Calculations on MgHfRuCu in F-43m with r2SCAN yield a density of states within about 0.2 eV of the Fermi level of 0.601 states/eV per atom, a mean Fermi velocity of 4.850 10⁵ m/s, a Drude plasma energy (mean over directions) of 5.343 eV and a resistivity times mean free path, ρλ (mean over directions) of 9.694 10⁻¹⁶ Ω m².

Calculations on Nb4Ti3Mo2 in P-3m1 (on the lattice of Nb4W3Mo2) with LAK yield a calculated band gap of 0.0 eV.

Calculations on ordered MgS0.2Se0.8 in Immm with PBEsol yield a volume of 20 Å³ per atom.

Calculations on CdNbPt2 in P4/mmm with r2SCAN yield a density of states within about 0.2 eV of the Fermi level of 0.384 states/eV per atom.

Calculations on CoRh in Amm2 with HSE06 (remark: doubtful: the run may have ended in a false, metastable or unconverged electronic or spin state) yield a lowest optical phonon at the zone centre (negative if imaginary) of -410.3 cm⁻¹.

With r2SCAN, we obtain for Zr3Au2Ga in P4/mmm a volume of 19 Å³ per atom.

With PBEsol, we obtain for PbSi4O9 in C2 a static permittivity of 13.

Calculations on Al2SeS in R3m with DD-RSH-CAM yield a calculated smallest direct gap of 3.550 eV.

With PBEsol, we obtain for MoSiC2 in Pmn21 a volume of 11 Å³ per atom.

With rev-vdW-DF2, we obtain for POBr in P4/nmm a lowest optical phonon at the zone centre (negative if imaginary) of -344.0 cm⁻¹.

Calculations on BeCd3Se2Te2 in Fmm2 with r2SCAN yield an energy of formation of -0.6 eV per atom.

Calculations on LaY2Cu in P4/mmm with r2SCAN yield a volume of 28 Å³ per atom.